First-principles data

We ran r²SCAN on the (100) surface plane of Sr2CaAu (space group Pnma, no. 62) (t_film = 11.9 Å) and found that its surface energy γ is 0.58 J/m². We ran r²SCAN on MnFeB8 (space group P2/m, no. 10) and found that its DOS within ~0.4 eV of EF is 0.206 states/eV per atom, its spin polarization near EF is -10.69 %, its G_Hill is 238.0 GPa, its Hill-averaged Young's modulus is 557.6 GPa, its highest spin magnetic moment among all atomic sites is 0.686 μ_B and its ΔE_mix vs. Pnnm MnB4 and Pnnm FeB4 is -3.058 meV/atom. We ran r²SCAN on ordered Hf4In0.5Ga0.5C2Te (space group Imm2, no. 44) and found that its DOS within ~0.4 eV of EF is 0.239 states/eV per atom and its ΔE_mix vs. P-6m2 Hf4GaC2Te and P-6m2 Hf4InC2Te is 6.510 meV/atom. We ran r2SCAN+rVV10 on a neutral Sn vacancy (VSn) in CoPt6Sn (space group P4/mmm, no. 123) (32-atom host supercell, chemical potentials taken from the elemental phases) (remark: doubtful: it includes the strain energy of another functional's geometry) and found that its defect formation enthalpy ΔHf is 2.80 eV. When a nanosheet of CuSO4 (space group P21/m, no. 11) (3 ML) is calculated with HSE06+D3(BJ) (remark: not the ground state), the CBM depth below vacuum is 5.65 eV. When Hf3S4Te2 (space group P3m1) is calculated with rev-vdW-DF2, the DOS within ~0.4 eV of EF is 0.216 states/eV per atom. We ran WC on NaPSe3 (space group C2/m) and found that its theoretical min. direct gap is 1.486 eV. When S substituting for Se (SSe) in Ti3NSe (space group Cmcm, no. 63) (substitution level 1/6) is calculated with PET-OMat-S (machine-learned potential), the substitution energy E_sub is -0.68 eV. We ran HSEsol on Sb substituting for As (site 1 of 3) in Mo4As3P (space group Pm) (1 in 12) and found that its DOS within ~0.4 eV of EF is 0.402 states/eV per atom. When a sheet of AsP3 is calculated with TASK, the theoretical widest band gap in the vicinity of the Fermi level is 2.472 eV and the theoretical E_gap (HOMO-LUMO) is 2.472 eV. When Y2Ag2Mg2Ga (space group Cm, no. 8) is calculated with r2SCAN+D3(BJ)-ATM+SOC, the formation enthalpy is -0.32 eV/atom. We ran vdW-DF-cx on Y substituting for Ba (YBa) in BaC2 (space group C2/c, no. 15) (substitution level 1/8) and found that its theoretical widest band gap in the vicinity of the Fermi level is 1.967 eV and its theoretical E_gap (HOMO-LUMO) is 0.000 eV. We ran HSE06 on YNi3Ga2 (space group P6/mmm, no. 191) and found that its DOS within ~0.4 eV of EF is 0.396 states/eV per atom. We ran PBEsol on a neutral Cu vacancy (VCu) (7-fold site) in YCu3Ga2 (space group P63/mmc, no. 194) (36-atom host supercell) and found that its DOS within ~0.4 eV of EF is 0.456 states/eV per atom. When ordered Hf0.5Ti0.5PtSe4 (space group C2, no. 5) is calculated with rVV10, the formation enthalpy is -0.71 eV/atom. We ran SevenNet-0 (machine-learned potential) on a neutral Al interstitial in TaNi2Al3 (space group P4/mmm) (24-atom cell, from the pure elements) (remark: doubtful: a label or description may not fit the structure that was computed) and found that its defect formation enthalpy ΔHf is 4.21 eV.